Computed values

Fe2Se3 in R-3c / PBEsol+DMFT / long-time d-shell moment in the paramagnet (maximum over sites) 0.460 μ_B / largest instantaneous d-shell magnetic moment 1.744 μ_B / quasiparticle mass enhancement factor m*/m_b 1.543